DFT results

SrPd4Si2 (P42/mnm) was studied in r2SCAN meta-GGA, where its volume per atom equals 17.0 Å^3/atom.